DFT results

Crystal & Space group & Theory & Computed minimum direct energy gap [eV] & Computed band gap including spin-orbit coupling [eV] \\
\hline
Rb$_{2}$Na$_{3}$H$_{5}$ & C2/m & HSE06 hybrid DFT & 4.18 & 4.18 \\